[ωB97M-V//ωB97X-D3(BJ)] gas-phase dissociative electron attachment e⁻ + SiH2(OtBu) → SiH(OtBu) + H⁻ (remark: not checked against measurements): thermodynamic threshold energy at 0 K = 1.43 eV
[r2SCAN-D4//ωB97X-D3(BJ)] the gas-phase dissociative electron attachment e⁻ + SiHEt → SiH + C2H5⁻ (remark: not checked against measurements): thermodynamic threshold energy at 0 K = 3.17 eV
[ωB97M-V//ωB97X-D3(BJ)] gas-phase ion-pair formation e⁻ + SnMe2(SiH3) → SnMe2⁺ + SiH3⁻ + e⁻ (remark: not checked against measurements): thermodynamic threshold energy at 0 K = 7.86 eV
[ωB97M-V//ωB97X-D3(BJ)] dissociative ionization of gaseous TiCl4(CO) into TiCl3(CO) + Cl⁺ + 2 e⁻ by electron impact (remark: not checked against measurements): thermodynamic threshold energy at 0 K = 16.11 eV
[r2SCAN-D4//ωB97X-D3(BJ)] gas-phase dissociative electron attachment e⁻ + BMe2F → BMe2⁻ + F (remark: not checked against measurements): thermodynamic threshold energy at 0 K = 7.28 eV
[B2GP-PLYP-D3(BJ)//ωB97X-D3(BJ)] the gas-phase dissociative ionization e⁻ + SnMe2(NH2)2 → SnMe2(NH2) + NH2⁺ + 2 e⁻ (remark: not checked against measurements): thermodynamic threshold energy at 0 K = 14.26 eV
[B2GP-PLYP-D3(BJ)//ωB97X-D3(BJ)] the gas-phase ion-pair formation e⁻ + GeHCl → GeCl⁺ + H⁻ + e⁻ (remark: not checked against measurements): thermodynamic threshold energy at 0 K = 9.53 eV
[PBE0-D3(BJ)//ωB97X-D3(BJ)] Pd⁻ production from gas-phase PdO by electron attachment with O atom loss (remark: not checked against measurements): thermodynamic threshold energy at 0 K = 1.82 eV
[ωB97M-V//ωB97X-D3(BJ)] gas-phase dissociative ionization e⁻ + MoO(Me-amd) → MoO + Me-amd⁺ (rearranged) + 2 e⁻, Me-amd: N,N'-dimethylacetamidinato (remark: not checked against measurements): thermodynamic threshold energy at 0 K = 12.78 eV
[r2SCAN-D4//ωB97X-D3(BJ)] In(NH2)⁺ + H + 2e⁻ channel in electron ionization of gaseous InH(NH2) (remark: not checked against measurements): thermodynamic threshold energy at 0 K = 9.04 eV
[r2SCAN-D4//ωB97X-D3(BJ)] neutral loss of SiH3 on electron ionization of gaseous In(SiH3)3 (products: In(SiH3)2⁺ + SiH3 + 2 e⁻) (remark: not checked against measurements): thermodynamic threshold energy at 0 K = 8.55 eV
[ωB97M-V//ωB97X-D3(BJ)] gas-phase dissociative ionization e⁻ + HfCl3(SMe) → HfCl2(SMe) + Cl⁺ + 2 e⁻ (remark: not checked against measurements): thermodynamic threshold energy at 0 K = 18.31 eV
[r2SCAN-D4//ωB97X-D3(BJ)] gas-phase dissociative ionization e⁻ + Zr(NMe2)(OH)2 → Zr(NMe2)(OH) + OH⁺ + 2 e⁻ (remark: not checked against measurements; a ground state's spin is unsure): thermodynamic threshold energy at 0 K = 18.66 eV
[B2GP-PLYP-D3(BJ)//ωB97X-D3(BJ)] gas-phase dissociative electron attachment e⁻ + Zn(allyl)Me → ZnMe⁻ + allyl (remark: not checked against measurements): thermodynamic threshold energy at 0 K = 1.67 eV
[CCSD(T)//ωB97X-D3(BJ)] Cl atom elimination from C2F5Cl upon gas-phase electron capture to leave the C2F5⁻ anion, parent molecule: chloropentafluoroethane (remark: not checked against measurements): thermodynamic threshold energy at 0 K = 1.71 eV
[B2GP-PLYP-D3(BJ)//ωB97X-D3(BJ)] gas-phase dissociative ionization e⁻ + CoCp(CO)(N2) → Co(CO)(N2) + Cp⁺ + 2 e⁻ (remark: not checked against measurements; a ground state's spin is unsure; spin-contaminated): thermodynamic threshold energy at 0 K = 11.40 eV
[r2SCAN-D4//ωB97X-D3(BJ)] H atom elimination from SnHI upon gas-phase electron capture to leave the SnI⁻ anion (remark: not checked against measurements): thermodynamic threshold energy at 0 K = 0.83 eV
[r2SCAN-D4//ωB97X-D3(BJ)] the gas-phase ion-pair formation e⁻ + HfMeF3 → HfF3⁺ + CH3⁻ + e⁻ (remark: not checked against measurements): thermodynamic threshold energy at 0 K = 11.42 eV
[r2SCAN-D4//ωB97X-D3(BJ)] the gas-phase dissociative ionization e⁻ + IrH(PF3)3 → IrH(PF3)2⁺ + PF3 + 2 e⁻ (remark: not checked against measurements): thermodynamic threshold energy at 0 K = 10.31 eV
[PBE0-D3(BJ)//ωB97X-D3(BJ)] gas-phase dissociative electron attachment e⁻ + CuEt → Cu + C2H5⁻ (remark: not checked against measurements): thermodynamic threshold energy at 0 K = 2.44 eV
[r2SCAN-D4//ωB97X-D3(BJ)] gas-phase dissociative ionization e⁻ + MoCpMe2 → MoMe2 + Cp⁺ + 2 e⁻ (remark: not checked against measurements; a ground state's spin is unsure): thermodynamic threshold energy at 0 K = 11.21 eV
[B2GP-PLYP-D3(BJ)//ωB97X-D3(BJ)] the gas-phase dissociative electron attachment e⁻ + VOF → VO⁻ + F (remark: not checked against measurements; spin-contaminated): thermodynamic threshold energy at 0 K = 4.70 eV
[CCSD(T)//ωB97X-D3(BJ)] gas-phase dissociative electron attachment e⁻ + GaMe(OiPr) → GaMe + OiPr⁻ (remark: not checked against measurements): thermodynamic threshold energy at 0 K = 0.60 eV
[r2SCAN-D4//ωB97X-D3(BJ)] the gas-phase dissociative ionization e⁻ + SeH(CF3) → Se(CF3)⁺ + H + 2 e⁻ (remark: not checked against measurements): thermodynamic threshold energy at 0 K = 13.14 eV